Simulation summary

1. (101)-oriented HfTaSn surface (space group I4/mmm), terminated by a half-occupied layer of Sn over Hf: DFT-r2SCAN workfunction 4.2 eV
2. (011)-oriented CaCu2Al5 surface (space group Immm), terminated by a half-occupied layer of Ca over Al: DFT-r2SCAN workfunction 3.5 eV
3. (101)-oriented La6SnBi surface (space group P4/mmm), terminated by 2 La over LaSn: DFT-r2SCAN workfunction 2.6 eV
4. (111)-oriented Mg4Ir7As6 surface (space group Im-3m), terminated by 3 As over Mg4Ir6: DFT-r2SCAN workfunction 4.3 eV
5. (101)-oriented Nd2Ni2Al surface (space group Immm), terminated by Nd over 2 Ni: DFT-r2SCAN workfunction 2.4 eV
6. (001)-oriented U3Ni4Si4 surface (space group Immm), terminated by U over Si: DFT-r2SCAN workfunction 2.5 eV
7. YNi4Si (space group Cmmm), (001) surface, ending in YNi2 over Ni2Si: DFT-r2SCAN workfunction 4.2 eV
8. (001)-oriented Ti5NbSb2 surface (space group P-4m2), terminated by Sb over 2 Ti: DFT-r2SCAN workfunction 3.8 eV
9. (11-20)-oriented ErPdTl surface (space group P-62m), terminated by Er over 3 Pd: DFT-r2SCAN workfunction 3.8 eV
10. (001)-oriented Co7Al12 surface (space group P-1), terminated by 2 Al over Co: DFT-r2SCAN workfunction 4.4 eV
11. (11-20)-oriented Ti6Sn2P surface (space group P-62m), terminated by Ti over 2 Ti: DFT-r2SCAN workfunction 3.9 eV
12. (001)-oriented Nb4CuSi surface (space group P4/mcc), terminated by 4 Nb over CuSi: DFT-r2SCAN workfunction 4.1 eV
13. orthorhombic CoSe2 (space group Pnnm), (110) surface, ending in half a plane of Se over Se and 2 Co: DFT-r2SCAN workfunction 5.3 eV
14. (001)-oriented Zr4Co3Rh surface (space group Pm), terminated by Co over Zr: DFT-r2SCAN workfunction 4.1 eV
15. (110)-oriented Tm2Cu2In surface (space group P4/mbm), terminated by a half-occupied layer of In over Tm: DFT-r2SCAN workfunction 3.9 eV
16. (001)-oriented LaNi4Sn surface (space group Cmmm), terminated by LaNi2 over Ni2Sn: DFT-r2SCAN workfunction 3.1 eV
17. (011)-oriented Ca2RhCuGa surface (space group Imm2), terminated by Cu over Ca: DFT-r2SCAN workfunction 3.1 eV
18. (001)-oriented Eu8In3 surface (space group P-1), terminated by 2 Eu over Eu: DFT-r2SCAN workfunction 2.5 eV
19. (001)-oriented CoAl2Si2 surface (space group C2/m), terminated by Si over Al: DFT-r2SCAN workfunction 5.1 eV
20. (0001)-oriented BiScS2 surface (space group R-3m), terminated by Bi over S: DFT-r2SCAN workfunction 3.0 eV
21. (100)-oriented BaPdGe3 surface (space group I4mm), terminated by BaPdGe3 over BaPdGe3: DFT-r2SCAN workfunction 3.6 eV
22. (001)-oriented TiCuGe surface (space group Pnma), terminated by Ge over Ti: DFT-r2SCAN workfunction 4.1 eV
23. (100)-oriented Zr2TiPd4As4 surface (space group Pm), terminated by Pd over As, As, Pd, Zr, Zr, Pd, As, As, Pd and Ti: DFT-r2SCAN workfunction 5.0 eV
24. (101)-oriented La4HfN5 surface (space group I4), terminated by N over La: DFT-r2SCAN workfunction 1.6 eV